First-principles data

[DFT (r2SCAN)] Y2Pd9Sb (P4/mmm): interband ε2 (0.5 eV) = 51, interband ε2 (0.75 eV) = 46, interband ε2 (1 eV) = 40, interband ε2 (1.25 eV) = 26, interband ε2 (1.5 eV) = 23, interband ε2 (2 eV) = 21
[DFT (r2SCAN)] Zr5SiSb3 (P6_3/mcm): interband ε2 (3 eV) = 14, interband ε2 (5 eV) = 12
[DFT (r2SCAN)] Ba4Pt3Ge (Pmm2): interband ε2 (0.5 eV) = 15, interband ε2 (0.75 eV) = 17, interband ε2 (1 eV) = 15, interband ε2 (1.25 eV) = 13, interband ε2 (1.5 eV) = 13, interband ε2 (2 eV) = 11
[DFT (r2SCAN)] NdRh2Si2 (I4/mmm): interband ε2 (3 eV) = 11, interband ε2 (5 eV) = 7.3
[DFT (r2SCAN)] YHf5 (P-62m): interband ε2 (0.5 eV) = 33, interband ε2 (0.75 eV) = 35, interband ε2 (1 eV) = 43, interband ε2 (1.25 eV) = 33, interband ε2 (1.5 eV) = 26, interband ε2 (2 eV) = 25
[DFT (r2SCAN)] AgGa4 (Cmcm): interband ε2 (0.5 eV) = 78, interband ε2 (0.75 eV) = 76, interband ε2 (1 eV) = 58, interband ε2 (1.25 eV) = 43, interband ε2 (1.5 eV) = 41, interband ε2 (2 eV) = 36
[DFT (r2SCAN)] Ag4Zn8In (Pmm2): interband ε2 (0.5 eV) = 142, interband ε2 (0.75 eV) = 80, interband ε2 (1 eV) = 40, interband ε2 (1.25 eV) = 24, interband ε2 (1.5 eV) = 19, interband ε2 (2 eV) = 18
[DFT (r2SCAN)] Nb7Fe3B8 (P6/mmm): interband ε2 (0.5 eV) = 61, interband ε2 (0.75 eV) = 48, interband ε2 (1 eV) = 43, interband ε2 (1.25 eV) = 37, interband ε2 (1.5 eV) = 33, interband ε2 (2 eV) = 22